Computed values

Fe2Pd3Au (P4/mmm), spins alternating (100) planes by r2SCAN (remark: doubtful: it includes the strain energy of another functional's geometry) -> energy relative to the ferromagnetically initialized state 91.55 meV per Fe atom
hexagonal magnesium monosulfide (P6_3mc), started as P63mc by PET-OMAD-S (machine-learned potential) -> ΔEf -1.42 eV/atom [expt.: MgS (Fm-3m): formation enthalpy -1.83 eV/atom (298 K)]
n = 3 Ruddlesden–Popper Ti3Sr4O10 by r2SCAN -> atomic volume 12.7 A^3/atom
WRu4Co3 (Cmm2), at 1.5 GPa by r2SCAN -> density of states N(E) averaged over approximately EF ± 0.2 eV 0.934 states/eV per atom, degree of spin polarisation around EF -5.34 %, highest spin magnetic moment among all atomic sites 1.330 μ_B
monoclinic ZrPbP2O8 (C2/m) by LDA (remark: doubtful) -> effective mass of electrons 1.73 m0
TaWSSe3 (P-3m1) by HSE06+D3(BJ) -> ΔEf -0.84 eV/atom
LiGaSe2 (I-42d) by vdW-DF-C09 (remark: doubtful: it includes the strain energy of another functional's geometry) -> ΔEf -0.92 eV/atom
trigonal HfSc2Ba3O9 (P-3m1), -1% biaxial strain in the (0001) plane by r2SCAN -> strain perpendicular to the (0001) plane 0.860 %